DFT results

alpha-gallium, ε_biax = -4.5% in the (001) plane, all other strains zero; DFT-PBEsol; mean distance to the nearest neighbour: 2.407 Å; shortest distance from Ga to its first shell of neighbours: 2.407 Å; longest distance from Ga to its first shell of neighbours: 2.664 Å
HfSn3S7Se in Pm, +2% uniaxial strain along [100], other dimensions held; PBE+D3(BJ); mean distance to the nearest neighbour: 2.573 Å; shortest distance from S to its first shell of neighbours: 2.499 Å; longest distance from S to its first shell of neighbours: 2.735 Å
InAl₂AsSb₂ in P3m1, #156, in the GaAl₂AsSb₂ lattice; DFT-PBE; mean distance to the nearest neighbour: 2.595 Å; mean distance from the In site to its 4 nearest neighbours: 2.692 Å
GeZr₂SnO₈ in Amm2, #38, in the HfZr₂SnO₈ lattice; DFT-PBEsol; mean distance to the nearest neighbour: 1.993 Å; mean distance from the Ge site to its 4 nearest neighbours: 1.926 Å
Pb₃Zr₂Se₇ in I4/mmm, #139, in the Pb₃Zr₂S₇ lattice; DFT-PBEsol; mean distance to the nearest neighbour: 2.641 Å; mean distance from the Se site to its 2 nearest neighbours: 2.613 Å
TiSiC2 in P63mc, +1.6% uniaxial strain along [0001], other dimensions held; DFT-PBEsol; mean distance to the nearest neighbour: 1.927 Å; shortest distance from C to its first shell of neighbours: 1.894 Å; longest distance from C to its first shell of neighbours: 2.122 Å
ZrPt₂NiSi₄ in Pm, #6, +2.4% strain along the [001] axis, no transverse cell relaxation; DFT-PBEsol; mean distance to the nearest neighbour: 2.437 Å; shortest distance from Zr to its first shell of neighbours: 2.592 Å; longest distance from Zr to its first shell of neighbours: 2.977 Å
BaZr3O6 in P4/mmm, on the lattice of BaTi3O6; DFT-PBEsol; mean distance to the nearest neighbour: 2.078 Å; mean distance from the Zr site to its first shell of neighbours: 2.278 Å
w-aluminum nitride, [0001], [11̄00] shear strain component = +0.75%; DFT-PBEsol; mean distance to the nearest neighbour: 1.890 Å; shortest distance from N to its first shell of neighbours: 1.890 Å; longest distance from N to its first shell of neighbours: 1.904 Å
CoBiSbTe₄, freestanding sheet; DFT-PBE; mean distance to the nearest neighbour: 2.864 Å; height between the outermost atoms: 10.60 Å; lattice constant a: 4.140 Å; mean distance from the Co site to its 6 nearest neighbours: 2.696 Å
Zr₃Mn in Cmmm, #65, in the Ti₃Mn lattice; DFT-PBE; mean distance to the nearest neighbour: 2.510 Å; mean distance from the Zr site to its first shell of neighbours: 2.881 Å
BaSrZr₂O₆ in P4/mmm, #123, ε_biax = +1.5% in the (001) plane, all other strains zero; DFT-PBEsol; mean distance to the nearest neighbour: 2.261 Å; shortest distance from Sr to its first shell of neighbours: 2.926 Å; longest distance from Sr to its first shell of neighbours: 2.984 Å
SnPtS₂Se₂ in P3m1, #156, +2.4% strain along the [11̄00] axis, no transverse cell relaxation; r2SCAN+D3(BJ); mean distance to the nearest neighbour: 2.535 Å; shortest distance from Sn to its first shell of neighbours: 2.577 Å; longest distance from Sn to its first shell of neighbours: 2.701 Å
MgSc₂O₄ in I4/mmm, #139, in the MgY₂O₄ lattice; DFT-r2SCAN; mean distance to the nearest neighbour: 1.947 Å; mean distance from the Sc site to its first shell of neighbours: 1.996 Å
MgZn₅O₆ in R3, #146, ε_biax = +2% in the (0001) plane, all other strains zero; DFT-PBE; mean distance to the nearest neighbour: 2.025 Å; shortest distance from O to its first shell of neighbours: 2.015 Å; longest distance from O to its first shell of neighbours: 2.046 Å
HgZnSe2 in R-3m, on the lattice of PbZnSe2; DFT-PBEsol; mean distance to the nearest neighbour: 2.793 Å; mean distance from the Hg site to its 6 nearest neighbours: 2.954 Å
Lu2O3 in P-3m1, on the lattice of La2O3; DFT-PBEsol (remark: doubtful); mean distance to the nearest neighbour: 2.362 Å
ZnGeAs₂ (zinc germanium arsenide) in R3m, #160, [11̄00], [0001] shear strain component = +5.4%; DFT-r2SCAN; mean distance to the nearest neighbour: 2.418 Å; shortest distance from Zn to its first shell of neighbours: 2.382 Å; longest distance from Zn to its first shell of neighbours: 2.542 Å
L12 AuAg3 in Pm-3m, on the lattice of MgAg3; DFT-PBE; mean distance to the nearest neighbour: 2.942 Å; mean distance from the Au site to its 12 nearest neighbours: 2.942 Å
CsCl-type CuZr, ε_biax = +2% in the (111) plane, all other strains zero; DFT-PBEsol; mean distance to the nearest neighbour: 2.794 Å; shortest distance from Cu to its first shell of neighbours: 2.794 Å; longest distance from Cu to its first shell of neighbours: 2.844 Å
orthorhombic MgGeN2 in Pna21, +1.5% biaxial strain in the (001) plane, other dimensions held; DFT-PBEsol; mean distance to the nearest neighbour: 1.931 Å; shortest distance from N to its first shell of neighbours: 1.865 Å; longest distance from N to its first shell of neighbours: 2.133 Å
ordered Sn₀.₂₅Ge₀.₇₅Se, freestanding sheet, +1.6% in-plane biaxial strain; DFT-PBE; mean distance to the nearest neighbour: 2.578 Å; height between the outermost atoms: 2.738 Å; shortest distance from Se to its first shell of neighbours: 2.526 Å; longest distance from Se to its first shell of neighbours: 3.194 Å
ordered Mg₀.₅Zn₀.₅O in C2/m, #12, ε_biax = +3% in the (001) plane, all other strains zero; DFT-PBEsol; mean distance to the nearest neighbour: 2.120 Å; shortest distance from Mg to its first shell of neighbours: 2.110 Å; longest distance from Mg to its first shell of neighbours: 2.170 Å
InSb (indium antimonide) in Immm, #71, ε_biax = -1.5% in the (100) plane, all other strains zero; DFT-PBEsol; mean distance to the nearest neighbour: 2.950 Å; shortest distance from Sb to its first shell of neighbours: 2.950 Å; longest distance from Sb to its first shell of neighbours: 3.169 Å